DFT results

crystal	space group	method	result
LiMnCrO4	Pmc21	r2SCAN+U	calculated density 4.46 g/cm³; energy above the lowest-energy combination of other phases 65 meV per atom
perovskite NaCoF3	-	r2SCAN+U	calculated density 3.94 g/cm³; energy above the lowest-energy combination of other phases -6 meV per atom
Cs2K3TlO4	P21/m	DFT (r2SCAN)	calculated density 4.70 g/cm³; energy above the lowest-energy combination of other phases 22 meV per atom; E_coh per atom 2.96 eV/atom
(H3O)2NaAl3F12	R-3m	r2SCAN+rVV10	calculated density 2.41 g/cm³; energy above the lowest-energy combination of other phases 5 meV per atom; E_coh per atom 4.56 eV/atom